{"formula": "AgCo2Ni", "sg": "Pmm2", "xc": "PBE", "formation enthalpy [eV atom⁻¹]": 0.3}
{"formula": "yttrium orthoscandate", "sg": "R32", "xc": "MACE-MPA-0+D3(BJ) (machine-learned potential)", "formation enthalpy [eV atom⁻¹]": -3.7}
{"formula": "tin carbide Sn₅C₃", "sg": "P4̄3m", "xc": "BLYP", "formation enthalpy [eV atom⁻¹]": 1.0}
{"formula": "Ta₂W₂Se₇Te", "sg": "P1", "xc": "PBE+D3(BJ)", "remark": "doubtful: it relaxed to a cell whose proportions differ from the given one's by over 8%", "formation enthalpy [eV atom⁻¹]": -0.6}
{"formula": "Au₂Cu₂In intermetallic", "sg": "P3m1", "xc": "PBE", "remark": "doubtful: it includes the strain energy of another functional's geometry", "formation enthalpy [eV atom⁻¹]": 0.1}
{"formula": "ruthenium cobalt nickel silicide RuCo₂NiSi₈", "sg": "Cm", "xc": "PET-OMat-S (machine-learned potential)", "formation enthalpy [eV atom⁻¹]": -0.4}
{"formula": "ThCr2Si2-type BaPd2As2", "sg": "I4/mmm", "xc": "vdW-DF", "formation enthalpy [eV atom⁻¹]": -0.8}
{"formula": "Ba3ZrTi2O9", "sg": "Amm2", "xc": "PBEsol", "formation enthalpy [eV atom⁻¹]": -3.3}